Q: What does r²SCAN give for w-GaN with mutually compensating cation and nitrogen vacancies (2.08% and 2.08% of the respective sublattices) (stress-free, Ga47N47 cell)?
A: The a-axis lattice parameter is 3.191 angstrom and the c lattice parameter is 5.198 angstrom.

Task: estimate the scalar-relativistic r2SCAN result for a pair of neutral F and Na atoms in vacuum (lowest electronic state found, positive if the Na end is positive).
Answer: dipole moment at R = 1.4 Å 5.98 D and dipole moment at R = 1.5 Å 6.36 D

Task: estimate the ωB97M-V//r2SCAN+rVV10 result for the ligand transfer O* + Htfac → O-H* + tfac* (tfac = trifluoroacetylacetonate), which hands tfac to a top In atom (originally bonded to 5 O) on clean In₂O₃(111) slab with the bixbyite structure (1.78 nm² cell) (remark: not checked against measurements).
Answer: binding energy of the reactant on the surface before reaction (negative if bound) -1.40 eV, reaction energy referenced to the separated reactants -1.64 eV and reaction energy (from the separated reactants to the product, in the surface's lowest form found) -2.38 eV

Task: estimate the rev-vdW-DF2 result for the reaction Co(Me-amd)2* → Co(Me-amd)* + Me-amd* on Al/Co-terminated CoAl(110) (Me-amd: N,N'-dimethylacetamidinate) (remark: this method puts whole depositions too far uphill).
Answer: energy of reaction with all species adsorbed separately -0.09 eV

Task: estimate the HSE06 on r2SCAN geometries result for an H atom (of a hydroxyl; nearest O at 0.969 and 2.36 Å; its O has In at 2.19 Å (which has 5 O), In at 2.48 Å (6 O), In at 2.56 Å (6 O)) at interstitial H (charge +1; as a hydroxyl; nearest metals Zn at 2.3 Å, Zn at 2.5 Å, In at 2.6 Å, Zn at 2.9 Å and In at 2.9 Å) in amorphous indium zinc oxide with an atomic In:Zn ratio of 1:1 (remark: such values missed their lab check, which had only other elements; a learned potential made the glass).
Answer: C_Q (e²qQ/h) of ²H 0.297 MHz and η_Q 0.04

Q: What does a mean-field microkinetic model on optB88-vdW//rev-vdW-DF2 (worse than guessing on published processes) give for [RhCl(PF₃)₂]2 + N₂O thermal ALD of Rh on an Rh(111) substrate (doses: 10 Pa for 2 s then 100 Pa for 10 s, with 5 s purges) (remark: this model missed its lab check; no growth of Rh; that may be false, as this functional puts deposition too far uphill)?
A: The net GPC (Rh, 100 °C) is 0.00 atoms/nm².

Q: What does r2SCAN+rVV10 + transition-state theory with a kT/h prefactor give for normal Al-O bond near the interface of a-Al₂O₃ on a-In₃GaZn₂O₈ (2.8 Å into the amorphous Al2O3 from interface 2, total charge 0, reaction: among the atoms of Al-O + HF, a step that breaks O-Al, Al-O, Al-O and O-H and forms Al-O, Al-O and O-H) (remark: one path at one site in one model; a more direct path may be much lower; an end point may not be fully relaxed; more than one step, with one saddle converged; not checked against measurements)?
A: The log10 of the forward rate constant (s⁻¹) from the ZPE-corrected barrier at 125 °C is 6.7, the log10 of the forward rate constant (s⁻¹) from the ZPE-corrected barrier at 400 °C is 9.5, the base-10 logarithm of the reverse rate constant (s⁻¹) including zero-point energy at 125 °C is 2.0 and the base-10 logarithm of the reverse rate constant (s⁻¹) including zero-point energy at 400 °C is 6.7.

Q: What does transition-state theory on r2SCAN-D4//PBE0-D3(BJ) give for the gas-phase reaction PH2(OiPr) → PH3 + Me2CO (remark: not checked against measurements)?
A: The log10(k∞/s⁻¹) at 200 °C is -18.8, the log10(k∞/s⁻¹) at 300 °C is -13.2 and the log10(k∞/s⁻¹) at 400 °C is -9.2.